DFT results

According to PBE+D3(BJ), PbTiCl₆ [R3, #146] has a density ρ of 3.546 g/cm3, an average nearest-neighbour interatomic distance of 2.415 Å, an a-axis length of 6.791 Å, a unit cell dimension c of 16.46 Å and a Cl-site bond distance averaged over the first neighbor shell of 2.357 Å.

According to PBE, rocksalt ScAs ((001)-plane biaxial strain: -2%) has a density ρ of 4.981 g/cm3, an average nearest-neighbour interatomic distance of 2.689 Å, a minimum first-shell distance around As of 2.689 Å, a distance from arsenic to the furthest atom in its first coordination sphere of 2.763 Å and an ε⊥ (normal to the (001) plane) of 0.693 %.

According to LDA, BaHfH₆ [C2/m, #12] has a density ρ of 7.387 g/cm3, an average nearest-neighbour interatomic distance of 2.029 Å, an a-axis length of 6.809 Å, a b of 3.354 Å, a unit cell dimension c of 7.167 Å and a conventional-cell β of 117.9 degrees.

According to r2SCAN, ordered AlP₀.₂₅As₀.₇₅ [Pmm2, #25] has a density ρ of 3.394 g/cm3, an average nearest-neighbour interatomic distance of 2.416 Å, an a-axis length of 3.977 Å, a b of 7.955 Å, a unit cell dimension c of 5.623 Å and a mean Al-site bond distance (CN = 4) of 2.436 Å.